Calculated properties

r2SCAN run on Fe3Ir5(110) [Cmmm] finished: surface energy = 2.59 J/m²
r2SCAN+rVV10 run on BeGeAsP [Cc], (22-3) surface finished: surface energy = 1.21 J/m²
r2SCAN run on BaO9Si4(11-21) [P321] finished: surface energy = 1.17 J/m²
r2SCAN run on UIr3B2 [P6/mmm], (21-31) surface finished: surface energy = 2.13 J/m²